| Crystal | System | Method | Remark | Result |
|---|---|---|---|---|
| Si(100)-(2×1):Cl with one Cl per dimer atom | reaction Cl* + Si2H6 → H* + SiH2(SiH3)Cl, 1.18 nm² cell, gas at 10 Pa | transition-state theory on ωB97M-V//r²SCAN+rVV10 | r2SCAN+rVV10 missed its lab check on sticking probabilities; a lower, reacted state exists | base-10 logarithm of the per-site net rate in s⁻¹ at 150 °C, assuming no competing reactions -15.1; base-10 logarithm of the per-site net rate in s⁻¹ at 250 °C, assuming no competing reactions -12.1; base-10 logarithm of the per-site net rate in s⁻¹ at 350 °C, assuming no competing reactions -10.0; base-10 logarithm of the per-site net rate in s⁻¹ at 450 °C, assuming no competing reactions -8.5 |
| amorphous InGaZnO₄ (a-InGaZnO₄) | O atom (of a hydroxyl; neighbours Zn at 1.98 Å (which has 4 O), In at 2.20 Å (6 O), In at 2.46 Å (6 O); H at 0.980 Å; 0.98 Å from the defect) at interstitial H (charge +1; as a hydroxyl; nearest metals Zn at 2.4 Å, In at 2.7 Å, In at 2.9 Å, Zn at 2.9 Å and In at 2.9 Å) | r²SCAN with half a core hole | such values missed their lab check; a learned potential made the glass; includes a lasting rearrangement of the glass | shift in the O K-edge absorption threshold with respect to the same atom without the defect 1.78 eV; E_centroid(with defect) − E_centroid(without defect) for the same atom's O K-edge absorption 1.23 eV |
| Cu-decorated bcc Mo Σ11(332)[1-10] symmetric tilt GB | substituting for Mo, 4.3 solute atoms per nm² | r²SCAN | - | minimum Cu-Mo distance 2.47 Å; net Bader charge of the Cu solute atom -0.54 e; expansion normal to the boundary relative to the clean boundary -0.20 Å |
| α-cristobalite SiO₂(101) surface with 4.9 single silanols/nm² | etch step (*O)2SiF2 + COF2(g) → (*O)SiF3 + *OCOF (COF2 breaking the Si-O back bond; once the site has reacted with 1 HF), 1.63 nm² cell | r²SCAN+rVV10 | this method missed its lab check on barriers | activation energy from the adsorbed state 1.95 eV; ΔE‡ measured from the separated reactants 1.49 eV; reverse barrier 1.78 eV |
| amorphous Si₃N₄ with surface densities of 4.3 NH₂ and 4.3 NH per nm² | Mo(CO)6 adsorbed on a full inhibitor layer of trichloro(propyl)silane (bound by Si(nPr)Cl3 + H* → SiC3H7Cl2* + HCl; 2.6 per nm²), 1.16 nm² cell, gas at 10 Pa | transition-state theory on ωB97M-V//r²SCAN+rVV10 | not checked against measurements; one patch of a glass that a learned potential made; the slab has a lower form; with estimated vibrations | log10 θ_eq of the intact molecule at 250 °C, neglecting reactions -6.8 |
| isolated Ir adatom on W(110) under 3% biaxial tensile strain | - | r²SCAN+rVV10 | - | nearest W neighbor distance in the transition-state geometry of the most favorable hop 2.38 Å; adatom z coordinate at the saddle point of the easiest hop, with the clean surface's topmost atom at z = 0 1.84 Å; q_Bader(TS), lowest-barrier hop -0.86 e; magnitude of the adatom's Hirshfeld magnetic moment (spin only) at the easiest hop's transition state 0.00 μB |
| m-HfO₂ | point defect P_O, charge -1, at a 3-fold site of O, C1 symmetry | RPBE at r²SCAN's lattice | - | average P–Hf bond length over 2 bonds to the defect P 2.387 Å |
| an isolated pair of neutral B and Re atoms | lowest electronic state found, spin-unrestricted | scalar-relativistic r²SCAN | - | net number of unpaired spins at a separation of 0.5 Å 0.00; net number of unpaired spins at a separation of 0.6 Å 0.00; net number of unpaired spins at a separation of 0.7 Å 0.00; net number of unpaired spins at a separation of 0.8 Å 0.00; net number of unpaired spins at a separation of 0.9 Å 2; net number of unpaired spins at a separation of 1 Å 2 |
| one Pt atom adsorbed on the (0001) face of Ru whose fcc hollows are saturated with H | - | rev-vdW-DF2 | the same calculation in r2SCAN+rVV10 missed its lab check on barriers; the adatom is metastable, as it's lower once it enters or rearranges the surface | hopping barrier along the easiest diffusion direction 0.000 eV |
| bare Cu(111) | reaction CH3S* → CH3* + S* at a full inhibitor layer of methanethiol (bound by MeSH → CH3S* + ½ H2; 6.1 per nm²), 1.48 nm² cell | rev-vdW-DF2//r²SCAN+rVV10 | r2SCAN+rVV10 missed its lab check on layers' densities and losses; other bonds change too; the products may lie far above their lowest places | E_rxn, adsorbed final state 0.56 eV |
| decomposition of adsorbed Al(C₂H₅)Cl to adsorbed AlCl and adsorbed C₂H₅ on Al/Sc-terminated Al₃Sc(111) | - | rev-vdW-DF2 | this method missed its lab check | forward barrier E_a,fwd, referenced to the adsorbed reactant 1.09 eV |